First-principles data

At the RPBE//rev-vdW-DF2 level, the reaction (CH3)2NNH2* → CH3N(CH2)NH2* + H* on Ru(0001) precovered with 1.3 cod per nm² (1.59 nm² cell, cod: 1,5-cyclooctadiene) (remark: the clean surface's cell may differ in width) shows an energy of the transition state less that on the clean surface, both relative to the gas of 0.48 eV.
According to RPBE at r2SCAN's lattice, the C(O)-C(O) associate in polar orthorhombic hafnia (Pca2_1) (net charge -1, oxygen site of coordination number 4, defect symmetry C1) has a bond length C-C (at the defect) of 1.481 Å.
At the PBEsol on HSE06 geometries level, Mg on Al's site next to Y on Al's site in α-Al2O3 (R-3c) (charge +1, spin 1, about C1 symmetry, nucleus: O with 3 Al at 1.88 to 2.13 Å, with the most spin) shows an isotropic ¹⁷O hyperfine coupling a of -12.9 MHz, an axial ¹⁷O hyperfine coupling b (A∥ = a + 2b) of -39.9 MHz, a quadrupole coupling eQVzz/h of ¹⁷O of -7.47 MHz and a net spin on the atom (in its Voronoi cell) of 0.522 electrons.
According to DD-r2SCAN, the Ge(Si)-Zn(Si) associate in diamond cubic silicon (Fd-3m) (total magnetization (μB): 1 for q = -1, 0 for q = -2) (remark: such values missed their lab check) has a vertical emission energy if radiative (electron capture at charge -1) of 0.32 eV, a vertical photoionization energy (electron release from charge -2) of 0.60 eV, a vertical emission energy if radiative (hole capture at charge -2) of 0.55 eV and a vertical photoionization energy (hole release from charge -1) of 0.83 eV.